First-principles data

Formula	Space group	Theory	Remark	Density [g/cm³]	measured
platinum gold fluoride (PtAuF6)	C2/c	r2SCAN	-	6.96	-
Sc4Ir3Pt	R-3m	r2SCAN	elastically unstable	11.7	-
tungsten oxide (WO3)	R-3c	r2SCAN	-	7.37	WO3 (P21/c): density = 7.16 g/cm³ (crystalline, approximate)
intermetallic PdIn8Sn2	C2/m	r2SCAN	-	7.34	-
intermetallic La2Ag3AuZn4	P-4m2	r2SCAN	elastically unstable	8.42	-
intermetallic ScIr2Al2	P4/mbm	r2SCAN	-	10.5	-
AgGa2Al3	C2/m	r2SCAN	-	5.50	-
SiOF2	Pbcm	r²SCAN+rVV10	elastically unstable	2.63	-
AgCu2F8	I222	r2SCAN	-	4.51	-
copper palladium fluoride (CuPdF5)	Immm	r2SCAN	-	4.82	-
intermetallic Sc4CoPd	C2/c	r2SCAN	-	4.78	-
intermetallic Zr2WCo3	R-3m	r2SCAN	-	9.97	-